Simulation summary

Within G0W0 from r2SCAN (with r2SCAN's spin-orbit coupling added), TiGeO4 in I-4 is found to have a calculated lowest direct G₀W₀ quasiparticle gap including SOC of 7.66 eV and a calculated offset of the smallest direct gap above the band gap in G0W0 with SOC of 0.33 eV. Within r2SCAN+rVV10, CsCN in #160 is found to have an electron band mass of 0.75 m0. KSr3TaO6 in #167 was studied in r2SCAN, of the electrons alone, at long wavelengths, where its refr. index equals 1.909 and its linear birefringence equals 0.026. Within PBEsol+DMFT at 600 K, Li3FeF6 in R3 (double counting: following, kelvin: 600) is found to have a magnetic-ion character at the poorer band edge in DMFT, set to 0 if gapless or if a wide band determines the gap of 49 %. K2InGaTe4 in #121 was studied in r2SCAN+rVV10, where its net spin moment equals 0.00 Bohr magnetons per atom. Sr3Sc2O5Cl2 in #139 was studied in r2SCAN, where its high-frequency dielectric constant ε_∞ (r2SCAN) equals 3.66. InHfS2 in #194 was studied in r2SCAN, where its E_f equals -1.23 eV atom⁻¹. Within r2SCAN, for the best-conducting or the mean polarisation, MgSc3Hf4N8 in R-3m is found to have an energy of the first plasmon for the polarisation of highest conductivity or averaged over polarisations of 2.23 eV. CaGa2Te4 in I422 was studied in r2SCAN, where its static ε_r equals 18.2. Cs2Ga18Se19 in #174 was studied in r2SCAN+rVV10, where its density equals 4.12 g/cm^3 and its cohesive energy equals 3.48 eV atom⁻¹. Within DD-r2SCANH with spin-orbit coupling, CsKNb2O6 in #160 is found to have a calculated bandgap of 4.94 eV. Within r2SCAN+rVV10, MoSe2 in P31m is found to have an E_f of -0.58 eV atom⁻¹. Measurements on MoSe2 (P63/mmc) find a formation enthalpy of -234.4 kJ/mol, or -0.8098 eV/atom (298 K, fluorine combustion calorimetry). Within DD-r2SCANH with spin-orbit coupling, Cs2GeI2Cl2 in #42 is found to have a calculated bandgap of 3.92 eV. Tc2Ir7C in #156 was studied in r2SCAN, where its density equals 19.35 g/cm^3, its decomposition energy (negative if stable) equals 132 meV per atom, its cohesive energy equals 7.03 eV atom⁻¹ and its density of states at the Fermi level equals 0.77 per eV per atom. Within r2SCAN+rVV10, Cs2CuPSe4 in #5 is found to have an average volume per atom of 31.5 Å³/atom. Within r2SCAN, Lu2BiAs in P63/mmc is found to have a net spin moment of 0.00 Bohr magnetons per atom.